DFT results

According to PBE0-D3(BJ)/SMD//B3LYP-D4 with no outer waters and a literature proton hydration energy, the loss of H⁺ and H2O from [Ba(HO2)(H2O)8]⁺ to give [Ba(HO2)(OH)(H2O)6] in water (ligand, in any protonation state: peroxide) (remark: the same calculation in ωB97M-V/SMD missed its lab check; the method's mean absolute error on like measurements is 4.1 log units) has an acidity constant pK_a at 25 °C of 16.5. At the PBE0-D3(BJ)/SMD//B3LYP-D4 with 12 explicit outer waters level, the aqueous equilibrium HSO4⁻ ⇌ SO4²⁻ + H⁺ (ligand, in any protonation state: sulfate) (remark: the method's mean absolute error on like measurements is 1.6 log units) shows an acidity constant pK_a at 25 °C of 2.9. At the ωB97M-V/C-PCM//B3LYP-D4 with no outer waters and a literature proton hydration energy level, the aqueous equilibrium [Sc(NH3)(H2O)7]³⁺ ⇌ [Sc(NH3)(OH)(H2O)4]²⁺ + 2 H2O + H⁺ (remark: the same calculation in ωB97M-V/SMD missed its lab check) shows an acidity constant pK_a at 25 °C of -7.7. At the ωB97M-V/SMD//B3LYP-D4 with no outer waters and a literature proton hydration energy level, the reaction [Co(OH)(H2O)5]²⁺ ⇌ [Co(OH)2(H2O)4]⁺ + H⁺ in aqueous solution (remark: this method missed its lab check; the method's mean absolute error on like measurements is 4.1 log units) shows an acidity constant pK_a at 25 °C of -0.9 and a ΔG°_rxn(25 °C) of -5.3 kJ mol⁻¹. At the r²SCAN-D4/SMD//B3LYP-D4 with no outer waters and a literature proton hydration energy level, H⁺ release from H2S2O3 forming HS2O3⁻ in aqueous medium (ligand, in any protonation state: thiosulfate) (remark: the same calculation in ωB97M-V/SMD missed its lab check; the method's mean absolute error on like measurements is 3.4 log units) shows an acidity constant pK_a at 25 °C of -10.4. According to ωB97M-V/SMD//B3LYP-D4 with 12 explicit outer waters, the aqueous equilibrium [Si(C6H5O2)(OH)3] ⇌ [Si(C6H4O2)(OH)3]⁻ + H⁺ (ligand, in any protonation state: catecholate) (remark: this method missed its lab check; the method's mean absolute error on like measurements is 1.6 log units) has an acidity constant pK_a at 25 °C of 4.3 and a ΔG°_rxn(25 °C) of 24.3 kJ mol⁻¹. According to LC-ωPBE-D3(BJ)/SMD//B3LYP-D4 with no outer waters and a literature proton hydration energy, the ionization equilibrium [Co(HO2)(H2O)5]⁺ ⇌ H⁺ + [Co(HO2)(OH)(H2O)4] in aqueous media (ligand, in any protonation state: peroxide) (remark: the same calculation in ωB97M-V/SMD missed its lab check; the method's mean absolute error on like measurements is 4.1 log units) has an acidity constant pK_a at 25 °C of 12.9. According to ωB97M-V/C-PCM//B3LYP-D4 with no outer waters and a literature proton hydration energy, the acid ionization [Zn(C6H6O7)(H2O)3](aq) ⇌ H⁺(aq) + [Zn(C6H5O7)(H2O)3]⁻(aq) (ligand, in any protonation state: citrate) (remark: the same calculation in ωB97M-V/SMD missed its lab check) has an acidity constant pK_a at 25 °C of 2.8. According to r²SCAN-D4/SMD//B3LYP-D4 with no outer waters and a literature proton hydration energy, the ionization equilibrium [Zn(C5H7O2)(H2O)4]⁺ ⇌ H⁺ + [Zn(C5H7O2)(OH)(H2O)3] in aqueous media (ligand, in any protonation state: acetylacetonate) (remark: the same calculation in ωB97M-V/SMD missed its lab check; the method's mean absolute error on like measurements is 4.0 log units) has an acidity constant pK_a at 25 °C of 11.1. At the ωB97M-V/SMD//B3LYP-D4 with 12 explicit outer waters level, the aqueous equilibrium [Ge(C2H3O2)(OH)4]⁻ + H2O ⇌ [Ge(C2H3O2)(OH)5]²⁻ + H⁺ (ligand, in any protonation state: acetate) (remark: this method missed its lab check; the method's mean absolute error on like measurements is 1.6 log units) shows an acidity constant pK_a at 25 °C of 9.7 and a ΔG°_rxn(25 °C) of 55.4 kJ mol⁻¹. According to ωB97M-V/SMD//B3LYP-D4 with 12 explicit outer waters plus a DLPNO-CCSD(T) correction found without them, the aqueous acid–base equilibrium C5H10NO4⁺ ⇌ H⁺ + C5H9NO4 (ligand, in any protonation state: L-glutamate) (remark: the method's mean absolute error on like measurements is 1.0 log units) has an acidity constant pK_a at 25 °C of 1.8. At the PBE0-D3(BJ)/SMD//B3LYP-D4 with no outer waters and a literature proton hydration energy level, the aqueous equilibrium [Mn(OH)3(H2O)]⁻ ⇌ [Mn(OH)4]²⁻ + H⁺ (remark: the same calculation in ωB97M-V/SMD missed its lab check; the method's mean absolute error on like measurements is 4.1 log units) shows an acidity constant pK_a at 25 °C of 18.2. According to PBE0-D3(BJ)/SMD//B3LYP-D4 with 12 explicit outer waters, the aqueous equilibrium [WO2(C6H6O7)(OH)]⁻ ⇌ [WO2(C6H5O7)(OH)]²⁻ + H⁺ (ligand, in any protonation state: citrate) (remark: the same calculation in ωB97M-V/SMD missed its lab check; the method's mean absolute error on like measurements is 2.2 log units) has an acidity constant pK_a at 25 °C of 3.3. At the ωB97M-V/C-PCM//B3LYP-D4 with no outer waters and a literature proton hydration energy level, [Cd(OH)3(H2O)]⁻ = [Cd(OH)4]²⁻ + H⁺ (aqueous) (remark: the same calculation in ωB97M-V/SMD missed its lab check; a structure keeps a stray imaginary mode) shows an acidity constant pK_a at 25 °C of 19.4. According to ωB97M-V/SMD//B3LYP-D4 with 12 explicit outer waters, the reaction [Mn(C2H3N3)(H2O)5]²⁺ ⇌ [Mn(C2H2N3)(H2O)5]⁺ + H⁺ in aqueous solution (ligand, in any protonation state: 1,2,4-triazole) (remark: this method missed its lab check; the method's mean absolute error on like measurements is 1.6 log units) has an acidity constant pK_a at 25 °C of 8.5 and a ΔG°_rxn(25 °C) of 48.3 kJ mol⁻¹. At the PBE0-D3(BJ)/SMD//B3LYP-D4 with no outer waters and a literature proton hydration energy level, [Hf(C3H2O4)(OH)2(H2O)3] = [Hf(C3H2O4)(OH)3(H2O)]⁻ + H2O + H⁺ in water (ligand, in any protonation state: malonate) (remark: the same calculation in ωB97M-V/SMD missed its lab check; the method's mean absolute error on like measurements is 4.1 log units) shows an acidity constant pK_a at 25 °C of 2.1. According to r²SCAN-D4/SMD//B3LYP-D4 with no outer waters and a literature proton hydration energy, the acid-base equilibrium [AsO2(HO2)2]⁻ + H2O ⇌ H⁺ + [AsO2(HO2)2(OH)]²⁻ in water (ligand, in any protonation state: peroxide) (remark: the same calculation in ωB97M-V/SMD missed its lab check; the method's mean absolute error on like measurements is 4.0 log units) has an acidity constant pK_a at 25 °C of 11.8. According to ωB97M-V/SMD//B3LYP-D4 with no outer waters and a literature proton hydration energy, [Ga(C3H4N2)(H2O)5]3+ = [Ga(C3H4N2)(OH)(H2O)4]2+ + H+ (aqueous) (ligand, in any protonation state: pyrazole) (remark: this method missed its lab check; the method's mean absolute error on like measurements is 4.1 log units) has an acidity constant pK_a at 25 °C of -4.5 and a ΔG°_rxn(25 °C) of -25.9 kJ mol⁻¹. According to DLPNO-CCSD(T)/CBS//B3LYP-D4 plus ωB97M-V/SMD solvation with no outer waters and a literature proton hydration energy, the acid ionization [AuCl3(H2O)](aq) ⇌ H⁺(aq) + [AuCl3(OH)]⁻(aq) (remark: the same calculation in ωB97M-V/SMD missed its lab check; the method's mean absolute error on like measurements is 4.4 log units) has an acidity constant pK_a at 25 °C of -2.2. At the r²SCAN-D4/SMD//B3LYP-D4 with 12 explicit outer waters level, [Ir(OH)5(H2O)]⁻ = [Ir(OH)6]²⁻ + H⁺ (aqueous) (remark: the same calculation in ωB97M-V/SMD missed its lab check; the method's mean absolute error on like measurements is 2.6 log units) shows an acidity constant pK_a at 25 °C of 6.6. According to DLPNO-CCSD(T)/CBS//B3LYP-D4 plus ωB97M-V/SMD solvation with no outer waters and a literature proton hydration energy, the reaction [CoCl(H2O)5]²⁺ ⇌ [CoCl(OH)(H2O)4]⁺ + H⁺ in aqueous solution (remark: the same calculation in ωB97M-V/SMD missed its lab check; the method's mean absolute error on like measurements is 4.4 log units; a large T1 diagnostic; a closed shell was kept, though an open one is lower; a species may have a lower form) has an acidity constant pK_a at 25 °C of -2.2. According to PBE0-D3(BJ)/SMD//B3LYP-D4 with 12 explicit outer waters, the ionization equilibrium [Fe(OH)(H2O)5]⁺ ⇌ H⁺ + [Fe(OH)2(H2O)4] in aqueous media (remark: the same calculation in ωB97M-V/SMD missed its lab check; the method's mean absolute error on like measurements is 2.2 log units) has an acidity constant pK_a at 25 °C of 8.5. According to r²SCAN-D4/SMD//B3LYP-D4 with 12 explicit outer waters, the aqueous equilibrium [Ta(C3H2O4)(OH)3(H2O)] ⇌ [TaO(C3H2O4)(OH)2(H2O)]⁻ + H⁺ (ligand, in any protonation state: malonate) (remark: the same calculation in ωB97M-V/SMD missed its lab check; the method's mean absolute error on like measurements is 2.6 log units) has an acidity constant pK_a at 25 °C of 1.9. At the r²SCAN-D4/SMD//B3LYP-D4 with 12 explicit outer waters level, the acid ionization [Ru(HO2)(OH)3(H2O)2](aq) ⇌ H⁺(aq) + [Ru(HO2)(OH)4(H2O)]⁻(aq) (ligand, in any protonation state: peroxide) (remark: the same calculation in ωB97M-V/SMD missed its lab check; the method's mean absolute error on like measurements is 2.6 log units) shows an acidity constant pK_a at 25 °C of 4.1. At the PBE0-D3(BJ)/SMD//B3LYP-D4 with 12 explicit outer waters level, the acid ionization [MoO(OH)3(H2O)](aq) ⇌ H⁺(aq) + [MoO(OH)4]⁻(aq) (remark: the same calculation in ωB97M-V/SMD missed its lab check; the method's mean absolute error on like measurements is 2.2 log units) shows an acidity constant pK_a at 25 °C of 3.8. At the r²SCAN-D4/SMD//B3LYP-D4 with 12 explicit outer waters level, the ionization equilibrium [Fe(OH)2(H2O)4]⁺ ⇌ H⁺ + [Fe(OH)3(H2O)3] in aqueous media (remark: the same calculation in ωB97M-V/SMD missed its lab check; the method's mean absolute error on like measurements is 2.6 log units) shows an acidity constant pK_a at 25 °C of 5.3. At the ωB97M-V/C-PCM//B3LYP-D4 with no outer waters and a literature proton hydration energy level, the aqueous equilibrium [Ga(C5H7O2)(H2O)4]²⁺ ⇌ [Ga(C5H7O2)(OH)(H2O)3]⁺ + H⁺ (ligand, in any protonation state: acetylacetonate) (remark: the same calculation in ωB97M-V/SMD missed its lab check) shows an acidity constant pK_a at 25 °C of -6.3. According to r²SCAN-D4/SMD//B3LYP-D4 with no outer waters and a literature proton hydration energy, the acid ionization [Ru(OH)3(H2O)3](aq) ⇌ H⁺(aq) + [Ru(OH)4(H2O)2]⁻(aq) (remark: the same calculation in ωB97M-V/SMD missed its lab check; the method's mean absolute error on like measurements is 4.0 log units) has an acidity constant pK_a at 25 °C of 11.9. According to r²SCAN-D4/SMD//B3LYP-D4 with 12 explicit outer waters, the aqueous equilibrium [SbF3(OH)]⁻ + H2O ⇌ [SbF3(OH)2]²⁻ + H⁺ (remark: the same calculation in ωB97M-V/SMD missed its lab check; the method's mean absolute error on like measurements is 2.6 log units) has an acidity constant pK_a at 25 °C of 7.1. At the r²SCAN-D4/SMD//B3LYP-D4 with no outer waters and a literature proton hydration energy level, the aqueous equilibrium C5H9NO4 ⇌ C5H8NO4⁻ + H⁺ (ligand, in any protonation state: L-glutamate) (remark: the same calculation in ωB97M-V/SMD missed its lab check; the method's mean absolute error on like measurements is 3.4 log units) shows an acidity constant pK_a at 25 °C of 4.9. At the ωB97M-V/SMD//B3LYP-D4 with no outer waters and a literature proton hydration energy level, the acid-base equilibrium [SiF3(OH)2]⁻ + H2O ⇌ H⁺ + [SiF3(OH)3]²⁻ in water (remark: this method missed its lab check; the method's mean absolute error on like measurements is 4.1 log units) shows an acidity constant pK_a at 25 °C of 19.6 and a ΔG°_rxn(25 °C) of 112.1 kJ mol⁻¹. According to LC-ωPBE-D3(BJ)/SMD//B3LYP-D4 with no outer waters and a literature proton hydration energy, the loss of H⁺ and H2O from [Ge(OH)3(H2O)2]⁺ to give [Ge(OH)4] in water (remark: the same calculation in ωB97M-V/SMD missed its lab check; the method's mean absolute error on like measurements is 4.1 log units) has an acidity constant pK_a at 25 °C of -9.5.